Computed values

With DFT (r2SCAN), we obtain for Sc3Ti3In2 [Pm] an atomic volume of 20.9 Å³ per atom.
With r²SCAN+rVV10, we obtain for K3Tm2YSe6 [C2/m] an atomic volume of 27.9 Å³ per atom.